Simulation summary

crystal & space group & system & theory & remark & surface energy [J/m2] \\
\hline
ZnBeGe2N4 & Pc & (010) surface & r²SCAN & - & 1.97 \\
HfTa3Si2 & Fmm2 & (010) surface & r²SCAN & - & 2.92 \\
(105)-oriented Ti$_{3}$MoRh surface & #107 & - & r²SCAN & - & 2.22 \\
(111)-oriented half-Heusler YPtSb surface & - & - & r²SCAN & may be polar & 1.48 \\
(100)-oriented skutterudite CoAs$_{3}$ surface & #204 & NSP calculation & r2SCAN+rVV10 & - & 1.39 \\
(114)-oriented Ba$_{2}$NbVO$_{6}$ surface & #139 & - & r²SCAN & - & 1.18 \\
(211)-oriented antiperovskite Ti$_{3}$InC surface & #221 & - & r²SCAN & - & 2.49 \\
(114)-oriented Mg$_{2}$HgZnS$_{4}$ surface & #121 & - & r²SCAN & - & 0.62 \\
(10$\bar{1}$1)-oriented Mg$_{3}$P$_{2}$ surface & #164 & - & r²SCAN & - & 0.64 \\
(10$\bar{3}$)-oriented Bi$_{3}$SbS$_{6}$ surface & #11 & - & r2SCAN+rVV10 & - & 0.32 \\
(001)-oriented K$_{2}$NaAlO$_{3}$ surface & #12 & - & r²SCAN & - & 0.52 \\
As4Se4 & P21/c & (001) surface & r2SCAN+rVV10 & - & 0.22 \\
Co5SiB2 & I4/mcm & (114) surface & r²SCAN & - & 2.44 \\
(011)-oriented AuGa surface & #62 & - & r²SCAN & - & 0.76 \\
(11$\bar{2}$)-oriented Dy$_{2}$PdGe surface & #11 & - & r²SCAN & - & 1.09 \\
(100)-oriented MgO$_{2}$ surface & #205 & - & r²SCAN & - & 1.04 \\
(11$\bar{3}$)-oriented double perovskite Ca$_{2}$NiWO$_{6}$ surface & - & - & r2SCAN+U & - & 1.26 \\
(10$\bar{1}$0)-oriented CoNi surface & #187 & - & r²SCAN & - & 2.38 \\
(010)-oriented CdZn$_{2}$Te$_{3}$ surface & #9 & - & r2SCAN+rVV10 & - & 0.41 \\
(111)-oriented CrGa$_{4}$ surface & #58 & - & r²SCAN & perhaps lowered by a distortion & 0.88 \\
(105)-oriented AgCu$_{2}$SbTe$_{4}$ surface & #121 & - & r2SCAN+rVV10 & perhaps lowered by a distortion & 0.46 \\
cubic Li3Bi & Fm-3m & (331) surface & r²SCAN & - & 0.51 \\
(10$\bar{1}$1)-oriented NaCaP surface & #189 & - & r²SCAN & - & 0.70 \\
Fe6GeB2 & Immm & (100) surface & r²SCAN & - & 2.06 \\